We ran transition-state theory on optB88-vdW//r²SCAN+rVV10 (no better than guessing on published processes) on the initial uptake of tricarbonyl(trimethylenemethane)ruthenium after the inhibitor acetic acid (100 Pa; a full layer wherever it stays) on bare Ru(0001) surface relative to amorphous SiO2 with 4.1 OH nm⁻² (precursor pressure at the surface 10 Pa) (remark: r2SCAN+rVV10 missed its lab check on sticking probabilities; first steps on ideal surfaces, not a film's selectivity; one patch of a glass that a learned potential made; the limits are for a further step that takes 1 s or no time; the reference surface relaxed to a lower form; the slab has a lower form; this approach missed its lab check on selectivity; uptake on Ru(0001) is rough; uptake on SiO2 may be too high) and found that its lower limit of log10 of the uptake rate on Ru(0001) over that on SiO2 (150 °C) is -9.7 and its upper limit of log10 of the uptake rate on Ru(0001) over that on SiO2 (150 °C) is -8.2.